First-principles data

Compound  Case  Theory  Remark  Result
amorphous In-Ga oxide (In:Ga = 1:1)  O atom (bonded to 3 In and 1 Ga; 3.50 Å from the defect) at an O vacancy (charge 0; the missing O was bonded to 2 In and 1 Ga; nearest metals In at 1.6 Å, In at 1.8 Å, Ga at 2.2 Å, Ga at 3.6 Å and Ga at 3.7 Å)  HSE06 on r2SCAN geometries  such values missed their lab check; a learned potential made the glass  ¹⁷O quadrupolar coupling constant C_Q -2.42 MHz
Si(NH2)3-N(CH3)SiH3 cluster model of SiCN in the second intermediate state of silicon–nitrogen bond scission by HF2⁻ in water  3 further explicit waters, etchant at 1 mol/L, associative path; at this point: adduct  ωB97M-V/SMD//B3LYP-D4  -  WBI of the Si–N bond to the leaving group 0.41; IAO partial charge of the central Si 1.77 e; intrinsic atomic orbital (IAO) charge of the departing nitrogen -0.82 e; Wiberg bond order (WBO) of the new silicon–fluorine bond 0.49
amorphous ternary oxide containing indium and gallium in a mole ratio of 2 to 1  O atom (bonded to 2 In and 2 Ga; to 1 In and 2 Ga without the defect; 3.48 Å from the defect) at interstitial H (charge -1; as a hydroxyl; nearest metals Ga at 2.3 Å, In at 2.6 Å, Ga at 2.7 Å, In at 3.0 Å and Ga at 3.5 Å)  HSE06 on r2SCAN geometries  such values missed their lab check; a learned potential made the glass; it may ionize in a larger cell; metals trap two of the electrons, and in HSE06 such forms are almost never as stable as charge +1; includes a lasting rearrangement of the glass; the sign means little, as η is near 1  ¹⁷O quadrupolar coupling constant C_Q 3.09 MHz
solid C14H36GeN8 (SMILES CN(C)C(=[N][Ge]([N]=C(N(C)C)N(C)C)([N](C)C)[N](C)C)N(C)C)  molecular crystal, SG P21/c, 4 f.u./primitive cell  rev-vdW-DF2  -  d_avg(Ge–N) 1.851 Å; shortest N···H contact between neighbouring molecules 2.47 Å; shortest C···H contact between neighbouring molecules 2.66 Å; closest approach of hydrogen atoms in different molecules 2.14 Å